Calculated properties

ZrVP (space group Pnma), -1.5% biaxial strain in the (100) plane by r2SCAN → longest distance from V to its first shell of neighbours 2.594 Å, strain normal to the (100) plane 1.138 %